| Compound | Symmetry | System | Theory | Remark | Result |
|---|---|---|---|---|---|
| OH-terminated amorphous HfO2 (6.7 OH nm⁻²) | - | Zr atom (bonded to 3 N and 5 C, and to O of the surface) of intact adsorbed ZrCp(NMe2)3, adsorption density 0.84 nm⁻² | PBEsol ΔSCF on r2SCAN+rVV10 geometries | its lab check passed, but had no case like this; one small patch, and a learned potential made the glass; its calibration, in a metal, may not carry over; a bond of the surface opens; less sure for a transition metal in a compound | Zr 3d5/2 binding energy (referenced to the vacuum level of the adsorbate-free surface, calibrated to one measured line) 184.96 eV |
| bare alpha-Al2O3 (0001) | - | O atom (bonded to H and C) of intact adsorbed EtCOOH, adsorption density 0.73 nm⁻² | r2SCAN on r2SCAN+rVV10 geometries | at best metastable, as a reacted form is lower | ground-state q_Bader(O) -1.19 e |
| amorphous SiO2 surface with an OH density of 4.1 nm⁻² | - | bis(ethylcyclopentadienyl)ruthenium adsorbed on a full inhibitor layer of HCOOH (bound by HCOOH + OH* → CHO2* + H2O; 4.1 per nm²), in-plane cell area 1.45 nm², pressure of the gas 10 Pa | transition-state theory on r2SCAN+rVV10 | not checked against measurements; one patch of a glass that a learned potential made; the slab has a lower form; with estimated vibrations | common logarithm of the fraction of sites occupied by the intact molecule at equilibrium at 250 °C, disregarding reactions -6.8 |
| a shorted capacitor of wurtzite GaN (0001) between C-ended TaC(111) electrodes | - | 8 cation planes thick, rock-salt TaC strained to fit the film, single domain | LDA on r2SCAN+rVV10 geometries | the same calculation in HSE06 missed its lab check; an interface reacted; in GaN, electron barriers came out too high and hole barriers too low | n-type Schottky barrier with polarisation pointing away from the interface 0.52 eV; EC − EF at the interface that the polarisation points towards 1.28 eV; depth of the valence-band maximum below the electrode Fermi level (P away from the interface) 1.44 eV; EF − EV at the interface that the polarisation points towards 0.68 eV |
| gaseous Pb(OH)4 | - | name: tetrahydroxolead | ωB97M-V//ωB97X-D3(BJ) | - | O 2p AO contribution to the excess-electron MO (optimized anion) 50 %; Pb 6s AO contribution to the excess-electron MO (optimized anion) 30 %; Pb 6p AO contribution to the excess-electron MO (optimized anion) 12 %; root-mean-square (RMS) radius of the orbital occupied by the extra electron in the geometry-optimized anion 2.1 Å |
| amorphous-phase InGaZnO4 | - | O atom (neighbours Ga at 1.82 Å (which has 4 O), In at 2.10 Å (4 O), In at 2.11 Å (6 O)), quenched structure 7, no defects, broadening of 1 eV, energy axis shifted so the ZnO peak matches experiment | r2SCAN with half a core hole | not checked against measurements; a learned potential made the glass | σ_peak (O K-edge absorption, 1st of 4 peaks) 0.79 Mb; O K-edge absorption cross section at the 2nd of 4 peaks 1.17 Mb; O K-edge NEXAFS cross section at the 3rd of 4 maxima 0.94 Mb; photoabsorption cross-section σ at O K-edge peak 4 of 4 0.39 Mb |
| HN(CH3)2 adspecies on the Si-terminated (011) surface of IrSi (cell axes b < a < c) | - | - | detailed balance with unit sticking on RPBE//rev-vdW-DF2 | the same calculation in rev-vdW-DF2 missed its lab check on binding energies | log10 k_des(200 °C) in s⁻¹ 8.6; log10 k_des(300 °C) in s⁻¹ 10.0; log10 k_des(400 °C) in s⁻¹ 11.0 |
| layered hexagonal phase of AlN with germanium on 6.25% of the cation sites and a compensating cation-vacancy concentration of 2.08% of those sites, constrained to stay flat | - | zero pressure, one Al44Ge3N48 SQS | r2SCAN+rVV10 | - | mean Al charge state from Bader partitioning, positive for electron loss 2.53 e; mean Ge charge state from Bader partitioning, positive for electron loss 2.16 e; mean N charge state from Bader partitioning, positive for electron loss -2.45 e |
| a-In–Ga–Zn–O with cation ratio In:Ga:Zn = 3:1:2 | - | Ga atom (neighbours O at 1.89, 1.92, 1.95, 2.00 and 2.11 Å; nearest metal Zn at 2.81 Å; 4.25 Å from the defect) at interstitial H (charge 0; as H on metal; nearest metals Zn at 1.7 Å, Zn at 1.9 Å, Zn at 2.7 Å, In at 3.0 Å and Zn at 3.1 Å) | LAK on r2SCAN geometries | a learned potential made the glass; the structure isn't a minimum in HSE06; this form is never the stable one in HSE06 | spin-up minus spin-down s-electron count in the atomic PAW sphere 0.002 electrons; p-projected spin density integrated over the atomic PAW sphere 0.003 electrons; on-site d spin population (PAW sphere) 0.002 electrons |
| clean NiSi(010) surface (indexed in Pnma with b as the shortest axis) | - | surface Ni atom (bonded to 5 Si, and to Al of the adsorbate; 0.1 Å below the adsorbate-free surface's top heavy atom) beside reacted AlMe2Cl (split into CH3AlCl (on Ni and Si) and CH3 (on Si)), adsorption density 0.89 nm⁻² | r2SCAN+rVV10 | the thin slab distorts; the surface is metastable, as it has a lower form; other products may be lower | smallest bond length d(Ni–Si) 2.27 Å; d_max(Ni–Si) 2.53 Å; r(Ni_surf–Al_ads) 2.39 Å |
| AgBi6S9 (silver bismuth sulfide) | C2/m, No. 12 | structure optimized with r2SCAN, axes chosen so that c > a > b | r2SCAN + SOC + Boltzmann transport with a constant mean free path | the same calculation in r2SCAN missed its lab check; without dispersion, so weakly bound layers or chains may lie too far apart; a component's sign depends on the scattering that is assumed; so anisotropic that a polycrystal's value can lie far from the mean; numerically unsure, as it hardly conducts in one direction | 295 K ordinary Hall coeff. (low field, avg. over directions, − for electrons, + for holes) -65.1 ×10⁻¹⁰ m³/C |
| amorphous HfF4 | - | reaction Hf(HCOO)* + 3 F* → Hf vacancy + HfF3(HCOO)(g) at a top Hf atom (originally bonded to 6 F), 1.39 nm² cell | RPBE//r2SCAN+rVV10 | not checked against measurements; one site of one small amorphous model | etch product desorption energy 0.90 eV |
| zinc blende BN | - | Fe in an interstitial position, charge state +2 | DFT-PBEsol | from a small supercell, whose images affect the defect strongly; rough, as an atom is too loosely held to be harmonic | on-site force constant of Fe along the softest direction 56.4 eV/Å²; on-site force constant of Fe along the intermediate principal axis 56.4 eV/Å²; Fe self-force constant along the stiffest principal axis 58.8 eV/Å² |
| NH2 on clean Pt(111) | - | adsorbed as the whole molecule, 0.94 per square nanometre | RPBE | - | shortest interfacial N-Pt bond, adsorbate N to substrate Pt 2.09 Å |
| gaseous GeF(NH2)3 | - | name: triaminofluorogermane | ωB97M-V//ωB97X-D3(BJ) | - | nitrogen 2p content of the orbital vacated by vertical electron removal 90 %; r.m.s. radius of the orbital that loses an electron on vertical ionisation 1.4 Å |
| bare Ir(111) | - | C atom (in C2H6In; bonded to 3 H and In; one of 2 alike) of the adsorbed product of the step InMe3 → InMe2* + Me*, coverage 0.98 per nm² | r2SCAN ΔSCF on r2SCAN+rVV10 geometries | not checked against measurements; the product may have lower forms | C 1s binding energy shift with respect to C bound to 3 H and one In in gaseous trimethylindium after addition of the adsorbate-free substrate's work function -1.20 eV; initial-state part of the C 1s shift (relative to C bonded to 3 H and In in gaseous InMe3, after adding the adsorbate-free surface's work function) 1.13 eV; final-state (screening) part of the C 1s shift (relative to C bonded to 3 H and In in gaseous InMe3, after adding the adsorbate-free surface's work function) -2.33 eV |
| Ca atom adsorbed on divacancy-defective free-standing graphene | - | relaxed adsorption geometry | r2SCAN+rVV10 | - | atoms-in-molecules (AIM) charge on Ca 1.49 e; atomic moment of calcium by Hirshfeld analysis 0.00 μ_B; net spin magnetization 0 μ_B; r_min(Ca–C) 2.46 Å |
| β-Si3N4(0001) surface terminated with 6.0 NH2 and 6.0 NH per nm² | - | band of the rock of CH3 bonded to C (mixed with the C-C stretch of CH2 bonded to C and Si; skeletal bend at Si bonded to C, two Cl and N; the higher in wavenumber of 2 such; one mode per cell) at the reacting site after the step N-H* + Si(nPr)Cl3 → N-Si(nPr)Cl2* + HCl, slab model with a cell area of 1.5 nm² | r2SCAN+rVV10 | not checked against measurements; the product may have lower forms | surface-normal component of the infrared intensity per cell 0.0 km/mol |
| tetragonal (P42/nmc) HfO2 with La on 6.25% of the cation sites and Mo on 3.12% of the cation sites | - | stress-free, one quasi-random Hf29La2MoO64 cell | r2SCAN+rVV10 | not checked against measurements; the tetragonal cell is distorted, and is tetragonal only on average | pseudocubic short-axis length 5.102 Å; intermediate pseudo-cubic cell parameter 5.110 Å; longest pseudocubic lattice parameter 5.186 Å |
| cleavage of the In-O bond in In(OH)2(H2O)-OSi(OH)3 (a model cluster for In silicate) by aqueous HF | - | 1 M etchant, 3 more waters treated explicitly, bond from the metal to the incoming group forms first | r2SCAN-D4/SMD//B3LYP-D4 | this method missed its lab check; the change with temperature is unreliable; the metal has fewer neighbors than in many solids, so may react far more easily than its film; the metal may hold too few waters; ωB97M-V's barriers on metals are below measured ones; forms with a further bridge, which can be much lower, were left out | base-10 logarithm of the per-bond Eyring rate in s⁻¹ at 80 °C and an etchant concentration of 1 mol L⁻¹ 7.9 |
| Ti solute at the bcc Mo Σ3 (110) twist boundary | - | substitutional at Mo site, 1.19 solute atoms/nm² | DFT-r2SCAN | the solute's site lies off the boundary plane | minimum Ti-Mo internuclear distance 2.72 Å; net Bader charge of the Ti solute atom 1.21 e; extra boundary-normal displacement of the grains compared with the clean boundary (positive = expansion) 0.00 Å |
| S atom elimination from RuS2 upon gas-phase electron capture to leave the RuS⁻ anion | - | - | CCSD(T)//ωB97X-D3(BJ) | not checked against measurements; some of this molecule's thresholds have a large triples correction; a ground state's spin is unsure | 0 K thermochemical limit for the reaction 2.13 eV |
| diamond (C) | - | substitutional Pd impurity, charge state +2 | DFT-r2SCAN | - | off-centre shift of palladium relative to the lattice site 0.00 Å |
| amorphous Ga-Zn oxide (Ga:Zn = 1:1) | - | O vacancy (charge +1; the missing O was bonded to 2 Ga and 1 Zn; nearest metals Ga at 1.5 Å, Ga at 2.0 Å, Zn at 2.1 Å, Ga at 3.3 Å and Ga at 3.4 Å) | LAK on r2SCAN geometries | not checked against measurements; a learned potential made the glass; this form is never the stable one in HSE06 | overall ESR hyperfine broadening from In, Ga and H nuclei (standard deviation σ) 57.3 mT; standard deviation of the full EPR spectrum due to In, Ga and H hyperfine splittings excluding the largest-contributing nucleus 2.3 mT; effective fraction of the ~160-atom cell over which the spin is delocalised (participation ratio) 0.045 |
| adsorbate-free Y2O3(111) (bixbyite) | - | reaction YCl3* + TMEDA(g) → YCl3(TMEDA)* (TMEDA = tetramethylethylenediamine) at a top Y atom (originally bonded to 5 O), in-plane supercell area: 1.94 nm2 | RPBE//r2SCAN+rVV10 | not checked against measurements; a state may be metastable | ΔE_rxn for the ligand-uptake step 0.66 eV |
| Ta2Si | I4/mcm | Si on Ta's site paired with one Ta vacancy | RPBE + transition-state theory with r2SCAN vibrations | the same calculation in r2SCAN missed its lab check on diffusion in compounds; a lower path may exist | log10(D_defect,c / cm² s⁻¹) at 300 °C -29.1 |
| gas-phase reaction P(iBu)3 → P(iBu)2 + iBu | - | - | r2SCAN-D4//PBE0-D3(BJ) | - | bond dissociation enthalpy (BDE) at 298 K 268.0 kJ/mol |
| polar orthorhombic (Pca21) HfO2 with Sc on 6.25% of the cation sites and compensating vacancies on 1.56% of the O sites | - | (001) film at +1% biaxial strain, one quasi-random Hf30Sc2O63 cell, single domain, axis 1 the long one and 3 along the polarization as counted from fluorite | DFT-r2SCAN | not checked against measurements | piezoelectric strain coefficient d33,f of a clamped thin film, normal to the film plane -3.80 pm/V |
| the reaction COOH* → CO* + OH* on Al-terminated θ-CuAl2(001) | - | - | r2SCAN+rVV10//rev-vdW-DF2 | the same calculation in rev-vdW-DF2 missed its lab check | intrinsic activation energy of the surface step, from the adsorbed reactant 0.55 eV |
| atomic O on acac-precovered Ru(0001) (2.5 acac/nm²) | - | 1.59 nm² cell, acac: acetylacetonate | rev-vdW-DF2 | - | net QTAIM charge on the adsorbate -0.89 e; ΔΦ_ads -0.02 eV; maximum harmonic vibrational wavenumber of the adsorbate 463 cm^-1 |
| gas-phase abstraction reaction of NbBr5 with SiCl3 to give NbBr4 and SiBrCl3 | - | - | r2SCAN-D4//ωB97X-D3(BJ) | the same calculation in ωB97M-V missed its lab check on transition metals' reaction enthalpies | ΔH_rxn at 298 K -141.5 kJ/mol |
| capture of a free electron by vapor-phase FeH(CO)2 with dissociation to FeH(CO)⁻ + CO | - | - | B2GP-PLYP-D3(BJ)//ωB97X-D3(BJ) | not checked against measurements; a ground state's spin is unsure; spin-contaminated | 0 K thermochemical limit for the reaction 0.14 eV |